DFT results

HSE06 on r²SCAN+rVV10 geometries gives zincblende GaN with 4.17% Gd cation substitution (no applied stress, one SQS realization with cell contents Ga46Gd2N48) (remark: this method missed its lab check; 4f levels left out) a theoretical band gap (counting any defect levels) of 3.1 eV.
HSE06 on r²SCAN+rVV10 geometries gives polar orthorhombic (Pca21) ZrO2 with Ca on 3.12% of the cation sites and compensating vacancies on 1.56% of the O sites ((111) film at -3% biaxial strain, one quasi-random Zr31CaO63 cell, lowest unconstrained path found for polarization reversal in 32 formula units) a theoretical band gap (at the transition state) of 5.2 eV.
r²SCAN+rVV10 predicts that the 180° domain wall on (11-20) in wurtzite MgTe (the armchair inversion boundary, at -3% biaxial strain across the polar axis) (remark: not checked against measurements; small changes of the gap are unreliable) has a theoretical band gap (of a single domain, on the supercell's k-mesh) of 3.1 eV, a theoretical band gap (with the walls, on the supercell's k-mesh) of 3.1 eV, a valence band edge relative to a single domain's of -0.01 eV and a conduction band edge relative to a single domain's of 0.04 eV.
HSE06 on r²SCAN+rVV10 geometries gives Lu-doped monoclinic Hf0.5Zr0.5O2 (P21/c) with Lu on 6.25% of cation sites and charge-compensating vacancies on 1.56% of O sites (lattice-matched to the polar phase's (111) plane under 0% biaxial strain, own minimum-energy orientation, cation disorder from a single Hf15Zr15Lu2O63 SQS) (remark: not checked against measurements; the monoclinic phase is strongly distorted) a theoretical band gap (counting any defect levels) of 5.3 eV.
PBEsol gives orthorhombic Pbca (antipolar) ZrO2 doped with Y at a 6.25% cation-site fraction and O-deficient through 1.56% compensating and 3.12% uncompensated O-site vacancies (no applied stress, one SQS realization with cell contents Zr30Y2O61) (remark: not checked against measurements) a theoretical band gap (counting any defect levels) of 1.0 eV.
PBEsol predicts that AlN (wurtzite), Mg content 25% and Ge content 25% of cation sites (no applied stress, one SQS realization with cell contents Al24Mg12Ge12N48) (remark: the same calculation in HSE06 missed its lab check) has a theoretical band gap (counting any defect levels) of 1.7 eV.
HSE06 on r²SCAN+rVV10 geometries predicts that zb-GaN:Ca,Hf with Ca on 8.33% and Hf on 8.33% of cation sites (no applied stress, one SQS realization with cell contents Ga40Ca4Hf4N48) (remark: this method missed its lab check) has a theoretical band gap (counting any defect levels) of 2.6 eV.
HSE06 on r²SCAN+rVV10 geometries predicts that the monoclinic (P21/c) phase of HfO2 doped with Si at 6.25% of cation sites in a planar arrangement filling adjacent cation layers in sequence, perpendicular to the polar phase's c axis (Hf30Si2O64 supercell, zero stress) (remark: not checked against measurements) has a theoretical band gap (counting any defect levels) of 5.8 eV.